Compound	Case	Functional	Result
transition state of the gas-phase ligand exchange TiI4 + Al(N(CH3)2)3 → Ti(N(CH3)2)I3 + Al(N(CH3)2)2I	reaction path with spin multiplicity 1	ωB97X-D3(BJ)	interatomic distance R(Al-I) of the incipient bond 3.09 Å; Mayer bond order of the forming Al-I bond 0.20
ligand-exchange pathway from AlH(CH3)2 + AlI3 to AlH(CH3)I + Al(CH3)I2 in the gas phase	-	ωB97X-D3(BJ)	distance between the newly bonded Al and I atoms in the first product 2.46 Å; Mayer bond order of the first product's new aluminum–iodine bond 1.16; Hirshfeld partial charge on the Al atom of the first product 0.49 e; new Al–C bond length in the second product 1.93 Å; Al-C Mayer BO (bond formed, product 2) 1.14; q(Al) (Hirshfeld, second product) 0.44 e
post-reaction complex of the ligand exchange NbI5 + AlCl3 → NbClI4 + AlCl2I in the gas phase	in the singlet electronic state	ωB97X-D3(BJ)	distance between the Al and I atoms that become bonded in the reaction 2.44 Å; Al-I Mayer bond order (bond formed by the reaction) 1.22
intermediate species in the vapor-phase ligand exchange of HfI4 with AlH3 producing HfHI3 and AlH2I	singlet spin state, old bonds retained alongside the new	ωB97X-D3(BJ)	distance between the Al and I atoms that become bonded in the reaction 2.54 Å; Al-I Mayer bond order (bond formed by the reaction) 0.85
reactant complex (RC) for the ligand-exchange reaction MoO2I2 + AlH(CH3)2 → MoH(O)2I + Al(CH3)2I in the gas phase	in the singlet electronic state	ωB97X-D3(BJ)	distance between the Al and I atoms that become bonded in the reaction 4.04 Å; Al-I Mayer bond order (bond formed by the reaction) 0.00
ligand-exchange pathway from AlF3 + AlI3 to AlF2I + AlFI2 in the gas phase	-	ωB97X-D3(BJ)	distance between the newly bonded Al and I atoms in the first product 2.41 Å; Mayer bond order of the first product's new aluminum–iodine bond 1.28; Hirshfeld partial charge on the Al atom of the first product 0.67 e; new Al–F bond length in the second product 1.64 Å; Al-F Mayer BO (bond formed, product 2) 1.14; q(Al) (Hirshfeld, second product) 0.50 e